Computed values

amorphous SiO2 surface carrying 4.1 × 10¹⁴ OH/cm², band of the symmetric C-H stretch of CH3 bonded to Si (2 modes per cell) at the reacting site after the step O-H* + SiMe3(NMe2) → O-SiMe2(NMe2)* + CH4, 1.5 nm² cell by PBEsol (remark: such values missed their lab check in r2SCAN+rVV10; one small patch, and a learned potential made the glass; the product may have lower forms) => intensity-weighted harmonic frequency ΣI_iω_i/ΣI_i 2943 cm^-1
clean Si(001)-(2×1) surface, gain peak (mostly the P-H stretch of PH2 bonded to Si) in the infrared difference spectrum (after less before, reacting groups only, field normal to the surface, 20 cm-1 line width) of the step PH3(g) → PH2* + H* (at the two atoms of one dimer (bare Si and bare Si)), 2.4 nm² cell by r2SCAN+rVV10 (remark: the product may have lower forms) => ν̃_harm 2356 cm^-1